r2SCAN predicts that CuGe2SSe2 [P3m1] (remark: doubtful: it includes the strain energy of another functional's geometry) has an energy of formation of -0.15 eV per atom.
r2SCAN predicts that VAg8 [I4/mmm] (spins ferromagnetic) (remark: doubtful: it includes the strain energy of another functional's geometry) has an energy of formation of 0.13 eV per atom.
MACE-MPA-0 (machine-learned potential) gives Pb4As2O [I4mm] an energy of formation of -0.22 eV per atom.
SevenNet-l3i5 (machine-learned potential) gives In2CoAu3Sn3 [P3m1] (remark: not the ground state; doubtful: it relaxed to a cell whose proportions differ from the given one's by over 8%) an energy of formation of -0.05 eV per atom.